Task: estimate the r2SCAN result for Fe<sub>2</sub>MnGe<sub>3</sub> in Cmmm.
Answer: formation energy -0.04 eV/atom

Task: estimate the r2SCAN+DMFT at 600 K with a fixed double counting, paramagnetic result for Mn3Al2Ge in Cmmm.
Answer: paramagnet's gap by DMFT 0.0 eV, largest instantaneous local moment along one axis by DMFT 2.85 μB and paramagnet's largest lasting local moment along one axis by DMFT 2.38 μB

Q: What does r2SCAN+rVV10 give for the (110) surface of Ga<sub>2</sub>GeSe in I-42d?
A: The surface energy is 0.76 J/m2.

Q: What does r2SCAN+rVV10 give for BaNaTeF in P4/nmm?
A: The volume is 27.1 Å³/atom.